DFT results

When a neutral Pt vacancy (site 5 of 5) in Pt12AgZn3 in P4/mmm (32-atom cell) is calculated with DFT (PBEsol), the near-Fermi-level density of states (DOS, window half-width ≈ 0.4 eV) is 0.774 states/eV per atom.
When Cd incorporated on the Al sublattice (14-fold site) in LaCr₄Al₈ in C2/m, monoclinic (1 out of 16) is calculated with DFT (r2SCAN) (remark: doubtful), the near-Fermi-level density of states (DOS, window half-width ≈ 0.4 eV) is 0.508 states/eV per atom, the degree of spin polarisation around E_F is -0.16 %, the total spin moment per cell is 0.162 μ_B and the maximum atom-resolved spin moment is 2.864 μ_B.
When S incorporated on the N sublattice in Zr₄N in Pm3̄m, cubic (1 out of 8) is calculated with r²SCAN+rVV10, the near-Fermi-level density of states (DOS, window half-width ≈ 0.4 eV) is 0.781 states/eV per atom.
When Ba₈Sb₅Te in I4̄, tetragonal is calculated with DFT (r2SCAN), the near-Fermi-level density of states (DOS, window half-width ≈ 0.4 eV) is 0.754 states/eV per atom.
When La2Au3ZnGa4 in P-4m2 is calculated with HISS, the near-Fermi-level density of states (DOS, window half-width ≈ 0.4 eV) is 0.359 states/eV per atom.
We ran DFT (PBEsol) on Au₅Ag₂Cu in C2/m, monoclinic and found that its near-Fermi-level density of states (DOS, window half-width ≈ 0.4 eV) is 0.294 states/eV per atom.
We ran DFT (PBEsol) on Ge substituting for C in Ni3ZnC in Pm-3m (1 in 8) (remark: doubtful: the cell isn't fully relaxed) and found that its near-Fermi-level density of states (DOS, window half-width ≈ 0.4 eV) is 0.526 states/eV per atom.
When Pd incorporated on the Cu sublattice (site 4 of 6) in Cu₁₅In₄ in P4/mmm, tetragonal (dopant: Pd, 6.67%) is calculated with MS0, the near-Fermi-level density of states (DOS, window half-width ≈ 0.4 eV) is 0.293 states/eV per atom.